r²SCAN+rVV10 predicts that a small electron polaron in diantimony triselenide (space group C2/m) (remark: no self-trapped carrier was found) has an E_trap of 0.00 eV.
r2SCAN meta-GGA gives an Al–F defect pair (Al_Hf–F_i) in m-hafnium(IV) oxide (remark: Al_Hf–F_i(0) can rearrange into a lower defect; Al_Hf–F_i can rearrange into a lower defect) a metastable trap level Et − Ev (0/-) of 1.31 eV.
r²SCAN+rVV10 with HSE06 band edges predicts that N on Te's site in Ag2SnTe2Se (space group Cmc21) (in the growth that favours it most) has a ΔHf (EF = E_VBM + Eg/2) of 3.63 eV.
r²SCAN+rVV10 gives the (101) facet of Ba3InP3 (barium indium phosphide) (space group Pnma) (Ba (out of Ba2P) termination above BaP (out of Ba2P) and P) a Δz of surface Ba (positive away from the slab center) of 0.07 Å.